First-principles data

YMgSb$_2$ (yttrium magnesium antimonide) (P4/nmm) was studied in r2SCAN+rVV10, where its mean Bader atomic volume of yttrium equals 17.7 Å3, its mean Bader atomic volume of magnesium equals 7.1 Å3 and its mean Bader atomic volume of antimony equals 38.7 Å3.

MgHfN$_2$ (magnesium hafnium nitride) (Pnma) was studied in r2SCAN, where its B/G equals 2.04, its v$_l$ equals 6.11 km s⁻¹, its transverse elastic wave velocity v$_t$ equals 3.33 km s⁻¹, its v$_m$ equals 3.71 km s⁻¹, its Debye temperature T$_D$ equals 470 K and its minimal lattice thermal conductivity (k$_{min}$) equals 1.3 W m⁻¹ K⁻¹.

Within r2SCAN, LaVAs$_3$ (lanthanum vanadium arsenide) (Pbcm) is found to have an average La Bader charge of 1.58 e, an average V Bader charge of 1.09 e and an average As Bader charge of -0.89 e.

Within r2SCAN+U, CoO$_6$PoSr$_2$ (P2$_1$/c) is found to have a m$_e$* of 0.63 m0.

Within r2SCAN+rVV10, PtP2Br8 (C2/m) is found to have an effective hole mass along a direction 15° from the a axis of 3.2 m0, a hole effective mass at 15° from the normal to the ab plane of 8.5 m0 and a m$_h$* along b of 25 m0.

Within r2SCAN, K$_2$BaIrO$_5$ (potassium barium iridium oxide) (Immm) is found to have an n-type DOS effective mass of 8.8 m0, a CB effective density of states at 300 K of 6.6e+20 cm⁻³, an energy of the next same-spin conduction band above the lowest conduction band of 0.02 eV, a hole effective mass of 4.6 m0, a m$_{dh}$* of 7.5 m0 and an effective density of states in the valence band at 300 K of 5.1e+20 cm⁻³.

Li4HfGeO6 (C2) was studied in r2SCAN, where its computed minimum direct band gap equals 4.85 eV and its computed band gap with SOC equals 4.76 eV.

Within r2SCAN, CaAg$_2$F$_8$ (calcium silver fluoride) (P4/mcc) is found to have a B/G of 1.43, a v$_l$ of 3.56 km s⁻¹, a transverse elastic wave velocity v$_t$ of 2.14 km s⁻¹, a v$_m$ of 2.37 km s⁻¹, a Debye temperature T$_D$ of 286 K and a minimal lattice thermal conductivity (k$_{min}$) of 0.72 W m⁻¹ K⁻¹.

Within HSE06, Ag$_2$HfO$_8$P$_2$ (P$\bar{3}$) is found to have a computed minimum direct band gap of 4.83 eV, a computed band gap with SOC of 4.68 eV and a computed lowest direct energy gap with spin–orbit effects of 4.78 eV.

Au$_6$Ba$_2$GeSb (C2/m) was studied in r2SCAN, where its DOS at E$_F$ with SOC equals 0.36 per eV per atom.

Within r2SCAN, intermetallic La$_2$MgAg$_4$Ga$_3$ (P$\bar{4}$m2) is found to have an interband ε$_2$ at 0.5 eV of 97, an interband ε$_2$ at 0.75 eV of 45, an interband ε$_2$ at 1 eV of 27, an interband ε$_2$ at 1.25 eV of 21, an interband ε$_2$ at 1.5 eV of 14 and an interband ε$_2$ at 2 eV of 14.

Within r2SCAN, CCr$_2$Si$_2$Zr$_2$ (C2/m) is found to have a n(C 2p) per atom summed over filled states of 3.2 and a centroid of the occupied C 2p PDOS (E$_F$ = 0) of -3.97 eV.

Within r2SCAN, ScHf5Rh6 (Cmmm) is found to have a bulk resistivity times mean free path along the axis where the product is largest of 8.31 ×10⁻¹⁶ Ω m².

Within r2SCAN+U, Cu$_3$Ru$_4$O$_{12}$ (copper ruthenium oxide) (Im$\bar{3}$) is found to have a J$_s$ of 0.41 T and a spin polarization at the Fermi level of -100 %.

Within r2SCAN+rVV10, Tl3PmSb2S6 (C2/m) is found to have an n-type DOS effective mass of 0.25 m0, a CB effective density of states at 300 K of 3.1e+18 cm⁻³, a spacing of the two lowest CBs of 0.95 eV, a hole effective mass of 0.99 m0, a m$_{dh}$* of 2.5 m0 and an effective density of states in the valence band at 300 K of 1e+20 cm⁻³.

C$_{16}$H$_{17}$N$_5$O$_2$ (Cc) was studied in r2SCAN+rVV10, where its n(N 2p) per atom summed over filled states equals 3.3 and its centroid of the occupied N 2p PDOS (E$_{VBM}$ = 0) equals -4.64 eV.